1. Y3IrO7 (Cmcm): HSE06 hybrid DFT calculated minimum direct energy gap 1.73 eV
2. Cs2WBr2Cl4 (I4/mmm): HSE06 hybrid DFT calculated minimum direct energy gap 1.40 eV
3. NaTl3MnCl6 (R-3c): HSE06 hybrid DFT calculated minimum direct energy gap 4.51 eV, calculated band gap including spin-orbit coupling 4.31 eV
4. BaSb2Xe5F22 (No. 69): HSE06 hybrid DFT calculated minimum direct energy gap 4.92 eV, calculated band gap including spin-orbit coupling 4.59 eV, calculated direct band gap with SOC 4.71 eV
5. Tl2ZnGeTe4 (No. 121): HSE06 hybrid DFT calculated minimum direct energy gap 0.71 eV, calculated band gap including spin-orbit coupling 0.56 eV, calculated direct band gap with SOC 0.56 eV
6. EuCr2(P2O7)2 (No. 2): HSE06 hybrid DFT calculated minimum direct energy gap 1.93 eV
7. CaEuH2Cl2 (No. 99): HSE06 hybrid DFT calculated minimum direct energy gap 2.60 eV
8. Ca8In2SiN4 (No. 72): HSE06 hybrid DFT calculated minimum direct energy gap 0.48 eV, calculated band gap including spin-orbit coupling 0.42 eV
9. CsLiZn2Cl6 (No. 15): HSE06 hybrid DFT calculated minimum direct energy gap 5.61 eV, calculated band gap including spin-orbit coupling 5.61 eV
10. Na5TiCl8 (No. 65): HSE06 hybrid DFT calculated minimum direct energy gap 2.85 eV
11. LiWCl6 (No. 1): r2SCAN+U+rVV10 calculated minimum direct energy gap 1.25 eV, calculated band gap including spin-orbit coupling 1.18 eV
12. C10H16Br4Se (C2/c): HSE06 hybrid DFT calculated minimum direct energy gap 3.86 eV, calculated band gap including spin-orbit coupling 3.75 eV
13. Ba3V4(PO4)6 (P21): HSE06 hybrid DFT calculated minimum direct energy gap 3.09 eV
14. Cs2GdTbTe4 (No. 164): HSE06 hybrid DFT (remark: 4f levels left out) calculated minimum direct energy gap 1.94 eV
15. Y6C3SeS2 (C2/m): HSE06 hybrid DFT calculated minimum direct energy gap 0.66 eV, calculated band gap including spin-orbit coupling 0.38 eV, calculated direct band gap with SOC 0.66 eV
16. Ba3MnRu2O9 (No. 164): HSE06 hybrid DFT calculated minimum direct energy gap 1.94 eV
17. CsRb2TlBr4 (P2/m): r2SCAN+rVV10 calculated minimum direct energy gap 4.18 eV, calculated band gap including spin-orbit coupling 3.85 eV
18. K4HI2Cl (No. 10): HSE06 hybrid DFT calculated minimum direct energy gap 4.90 eV, calculated band gap including spin-orbit coupling 4.81 eV, calculated direct band gap with SOC 4.90 eV
19. C6H8N2O2 (No. 14): HSE06 hybrid DFT calculated minimum direct energy gap 3.20 eV, calculated band gap including spin-orbit coupling 3.08 eV
20. Ba3Ag2S4 (No. 12): HSE06 hybrid DFT calculated minimum direct energy gap 2.69 eV, calculated band gap including spin-orbit coupling 2.68 eV
21. 6H-perovskite Ba3LaIr2O9: HSE06 hybrid DFT calculated minimum direct energy gap 0.39 eV
22. In2(C2O4)3·6H2O (No. 14): HSE06 hybrid DFT calculated minimum direct energy gap 5.52 eV, calculated band gap including spin-orbit coupling 5.49 eV
23. K3PaTe4 (No. 65): HSE06 hybrid DFT calculated minimum direct energy gap 1.85 eV, calculated band gap including spin-orbit coupling 1.37 eV, calculated direct band gap with SOC 1.68 eV
24. Zr2AtCl5 (No. 38): HSE06 hybrid DFT calculated minimum direct energy gap 0.91 eV, calculated band gap including spin-orbit coupling 0.82 eV, calculated direct band gap with SOC 0.89 eV